First-principles data

- monoclinic FeTaO$_4$ (iron orthotantalate) (P2/c, #13), T/K = 600: r²SCAN+U lattice thermal conductivity within one 100 nm grain (a) 3.8 W/(m K), lattice thermal conductivity within one 100 nm grain (b) 2.6 W/(m K), lattice thermal conductivity within one 100 nm grain (c) 4.4 W/(m K)
- monoclinic NbOI$_2$ (niobium oxydiiodide) (C2, #5), T/K = 300: r²SCAN+rVV10 lattice thermal conductivity within one 100 nm grain (a) 0.95 W/(m K), lattice thermal conductivity within one 100 nm grain (b) 14 W/(m K), lattice thermal conductivity within one 100 nm grain (c) 6.8 W/(m K)
- monoclinic Mg1 P1 S2 Se1 (C2/m, #12), T/K = 600: r²SCAN+rVV10 lattice thermal conductivity within one 100 nm grain (a) 2.9 W/(m K), lattice thermal conductivity within one 100 nm grain (b) 2.9 W/(m K), lattice thermal conductivity within one 100 nm grain (c) 0.77 W/(m K)
- trigonal Ba1 Bi2 Sr2 (P-3m1, #164), T/K = 300: r²SCAN+rVV10 lattice thermal conductivity within one 100 nm grain (a) 0.98 W/(m K), lattice thermal conductivity within one 100 nm grain (b) 0.98 W/(m K), lattice thermal conductivity within one 100 nm grain (c) 1.2 W/(m K)
- monoclinic Mg2 O8 Se3 (C2/c, #15), T/K = 300: DFT-r2SCAN lattice thermal conductivity within one 100 nm grain (a) 1.7 W/(m K), lattice thermal conductivity within one 100 nm grain (b) 1.1 W/(m K), lattice thermal conductivity within one 100 nm grain (c) 1.7 W/(m K)
- Li3GdSb2 (P-3m1), at 300 K: DFT-r2SCAN lattice thermal conductivity within one 100 nm grain (a) 3.5 W/(m K), lattice thermal conductivity within one 100 nm grain (b) 3.5 W/(m K), lattice thermal conductivity within one 100 nm grain (c) 2.5 W/(m K)
- monoclinic Fe1 Rh2 Se4 (C2/m, #12), T/K = 300: DFT-r2SCAN lattice thermal conductivity within one 100 nm grain (a) 1.4 W/(m K), lattice thermal conductivity within one 100 nm grain (b) 3.3 W/(m K), lattice thermal conductivity within one 100 nm grain (c) 2.7 W/(m K)
- rhombohedral Al1 B6 O18 Sr6 Y1 (R-3, #148), T/K = 300: DFT-r2SCAN lattice thermal conductivity within one 100 nm grain (a) 1.9 W/(m K), lattice thermal conductivity within one 100 nm grain (b) 1.9 W/(m K), lattice thermal conductivity within one 100 nm grain (c) 2.0 W/(m K)
- MgGa2TeSe3 (P1), at 600 K: r²SCAN+rVV10 lattice thermal conductivity within one 100 nm grain (a) 1.6 W/(m K), lattice thermal conductivity within one 100 nm grain (b) 1.7 W/(m K), lattice thermal conductivity within one 100 nm grain (c) 2.3 W/(m K)
- SiNF (Pmn21), at 600 K: r²SCAN+rVV10 lattice thermal conductivity within one 100 nm grain (a) 21 W/(m K), lattice thermal conductivity within one 100 nm grain (b) 1.7 W/(m K), lattice thermal conductivity within one 100 nm grain (c) 16 W/(m K)
- rhombohedral Fe1 Mg2 O6 Pt1 (R3, #146), T/K = 600: r²SCAN+U lattice thermal conductivity within one 100 nm grain (a) 3.3 W/(m K), lattice thermal conductivity within one 100 nm grain (b) 3.3 W/(m K), lattice thermal conductivity within one 100 nm grain (c) 2.8 W/(m K)
- trigonal Ca1 O6 Pd1 Se1 (P312, #149), T/K = 600: DFT-r2SCAN lattice thermal conductivity within one 100 nm grain (a) 7.1 W/(m K), lattice thermal conductivity within one 100 nm grain (b) 7.1 W/(m K), lattice thermal conductivity within one 100 nm grain (c) 2.3 W/(m K)